Compound; System; Theory; Remark; Free energy difference at 25 °C between the two points that fix the ωB97M-V barrier (upper minus lower) [kJ/mol]
the aqueous cleavage of the Si-N bond of Si(NH2)3-NH2 (a cluster model of silicon nitride) by H3PO4; 4 further explicit waters, etchant at 1 mol/L, associative path; B3LYP-D4/C-PCM; "this method missed its lab check; ωB97M-V's Si-N barriers are far below those from measured etch rates"; 47.8
cleavage of the Si–Ge bond by HF in water for the Si(GeH3)(OH)2-GeH3 cluster model of SiGe; no additional explicit waters, 1 M etchant, direct pathway without adduct formation; B3LYP-D4/C-PCM; "this method missed its lab check; ωB97M-V's barriers for Ge and SiGe are far above those from measured etch rates"; 155.9
the aqueous cleavage of the Si-O bond of Si(CH3)2(OH)-OSiH3 (a cluster model of a low-k organosilicate) by two HF; 3 further explicit waters, etchant at 1 mol/L, its parts already together, associative path; B3LYP-D4/C-PCM; this method missed its lab check; 87.3
aqueous-phase Si-C oxidation of Si(OH)F2-CH2SiH3 (cluster model of either SiC or SiCO) by H2SO5; stepwise oxidation by 1 molar preassociated etchant with 3 added explicit waters; B3LYP-D4/C-PCM; this method missed its lab check; 115.4